DFT results

When Ni₂Si(001) [Pnma] on top of LiOH(001) [P4/nmm] is calculated with r²SCAN+rVV10 (remark: this method failed a lab check: work of separation), the work of separation is 0.493 J/m².